DFT results

Compound; Case; Method; Remark; Result
hydroxylated m-HfO2(-111) termination (per nm²: 2.3 terminal OH, 2.3 μ-OH, 2.3 H2O); C atom (bonded to 3 H and C) of intact adsorbed EtSH, adsorbed at an areal density of 0.76/nm²; PBEsol ΔSCF on r2SCAN+rVV10 geometries; not checked against measurements; core-level C 1s binding-energy shift (relative to C bonded to 3 H and C in gaseous EtSH) -0.86 eV
dried a-SiO2 with strained, exposed Si atoms and 1.4 free OH groups per nm²; "C atom (bonded to 2 H and 2 C; C-C 1.52 to 1.54 Å) of intact adsorbed (benzene)(1,3-cyclohexadiene)ruthenium, adsorbed at an areal density of 0.69/nm²"; HSE06 ΔSCF on r2SCAN+rVV10 geometries; "not checked against measurements; one small patch, and a learned potential made the glass; the surface is metastable, as it has a lower form"; core-level C 1s binding-energy shift (relative to C bonded to 2 H and 2 C in gaseous Ru(C6H6)(chd)) 1.16 eV
hydroxylated anatase TiO2(001) slab with 4.7 terminally bound OH per nm² of surface; "C atom (in C4H10AlO; bonded to 3 H and C; one of 2 alike) of the adsorbed product of the step O-H* + AlMe2(OiPr) → O-AlMe(OiPr)* + CH4, adsorbed at an areal density of 0.78/nm²"; HSE06 ΔSCF on r2SCAN+rVV10 geometries; "not checked against measurements; the real surface's full reconstruction is left out; the product may have lower forms"; core-level C 1s binding-energy shift (relative to C bonded to 3 H and C in gaseous AlMe2(OiPr)) -0.33 eV
bare (-111) surface of monoclinic ZrO2; "C atom (bonded to 3 H and C; 2.1 Å above the adsorbate-free surface's top heavy atom; one of 2 alike) of intact adsorbed GaEt3, adsorbed at an areal density of 0.75/nm²"; PBEsol ΔSCF on r2SCAN+rVV10 geometries; not checked against measurements; core-level C 1s binding-energy shift (relative to C bonded to 3 H and C in gaseous GaEt3) -1.17 eV
(0001) face of ruthenium with 25% of its hcp hollows filled by oxygen in a 2×2 superstructure; "C atom (in C13H17HfO; bonded to 3 H and C; 3.1 Å above the adsorbate-free surface's top heavy atom) of reacted Hf(MeCp)2Me(OMe) (split into C13H17HfO (on O) and CH3 (on Ru)), adsorbed at an areal density of 0.57/nm²"; RPBE ΔSCF on r2SCAN+rVV10 geometries; "not checked against measurements; other products may be lower"; core-level C 1s binding-energy shift (relative to C bonded to 3 H and C in gaseous Hf(MeCp)2Me(OMe), after adding the adsorbate-free surface's work function) -0.37 eV
clean (100) facet of the cubic polymorph of TaN (distorted structure); "C atom (bonded to H and 2 C; one of 2 alike) of intact adsorbed pyrrole, adsorbed at an areal density of 0.65/nm²"; RPBE ΔSCF on r2SCAN+rVV10 geometries; "not checked against measurements; the thin slab distorts; the surface is metastable, as it has a lower form; the slab is probably too thin, so it may be 0.4 eV off"; core-level C 1s binding-energy shift (relative to C bonded to H and 2 C in gaseous pyrrole, after adding the adsorbate-free surface's work function) -2.05 eV
Al2O3 (amorphous, 7.2 surface OH per nm²); "C atom (bonded to 3 H and C; one of 6 alike) of intact adsorbed 2,2,6,6-tetramethyl-3,5-heptanedione (enol), adsorbed at an areal density of 0.45/nm²"; PBEsol ΔSCF on r2SCAN+rVV10 geometries; "not checked against measurements; one small patch, and a learned potential made the glass; the surface is metastable, as it has a lower form"; core-level C 1s binding-energy shift (relative to C bonded to 3 H and C in gaseous Hthd, a mean over 6 such atoms) -0.35 eV
β-Si3N4(0001) with 6.0 NH2 and 6.0 NH per nm²; "C atom (in C8H21N3Ta; bonded to N and 3 C) of the adsorbed product of the step N-Ta(NtBu)(NEt2)2* + NH3 → N-Ta(NtBu)(NH2)(NEt2)* + HNEt2 (earlier: Ta(NtBu)(NEt2)3 binds at N-H and loses NEt2 as HNEt2), coverage 0.67 per nm²"; HSE06 ΔSCF on r2SCAN+rVV10 geometries; "not checked against measurements; the product may have lower forms"; core-level C 1s binding-energy shift (relative to C bonded to N and 3 C in gaseous Ta(NtBu)(NEt2)3) -0.65 eV
adsorbate-free Cu(111); "C atom (bonded to 3 H and C; one of 3 alike) of intact adsorbed tBuNH2, adsorbed at an areal density of 1.14/nm²"; PBEsol ΔSCF on r2SCAN+rVV10 geometries; "not checked against measurements; the hole is probably overscreened in this small cell"; core-level C 1s binding-energy shift (relative to C bonded to 3 H and C in gaseous tBuNH2, after adding the adsorbate-free surface's work function) -0.65 eV
bare (111) surface of cubic bixbyite In2O3; C atom (bonded to H, O and 2 C) of intact adsorbed iPrOH, adsorbed at an areal density of 0.56/nm²; r2SCAN ΔSCF on r2SCAN+rVV10 geometries; not checked against measurements; "core-level C 1s binding-energy shift (relative to C bonded to H, O and 2 C in gaseous iPrOH) -0.17 eV; initial-state part of the C 1s shift (relative to C bonded to H, O and 2 C in gaseous iPrOH) 1.07 eV; final-state (screening) part of the C 1s shift (relative to C bonded to H, O and 2 C in gaseous iPrOH) -1.24 eV"